Calculated properties

compound, case, theory, remark, total electron ionization cross section at 70 eV [Å²], total electron ionization cross section at 100 eV [Å²], total electron ionization cross section at 200 eV [Å²], total electron ionization cross section at 500 eV [Å²], total electron ionization cross section at 1000 eV [Å²]
gaseous RuH2F, name: fluorodihydridoruthenium, binary-encounter-Bethe (BEB) theory on G0W0 levels//ωB97X-D3(BJ), "not checked against measurements; a species has a lower, rearranged form", 8.25, 8.23, 6.89, 4.25, 2.63
gaseous Pt(CO)2(NCMe), name: (acetonitrile)dicarbonylplatinum, binary-encounter-Bethe (BEB) theory on Hartree-Fock orbitals with an ωB97M-V threshold, not checked against measurements, 16.2, 16.3, 13.7, 8.40, 5.19
gaseous Ir(O2CH)2, name: bis(formato)iridium, binary-encounter-Bethe (BEB) theory on G0W0 levels//ωB97X-D3(BJ), not checked against measurements, 16.7, 16.8, 14.1, 8.71, 5.39
gaseous BCpMe2, name: (cyclopentadienyl)dimethylborane, binary-encounter-Bethe (BEB) theory on Hartree-Fock orbitals with an ωB97M-V threshold, not checked against measurements, 18.6, 18.0, 14.2, 8.28, 5.01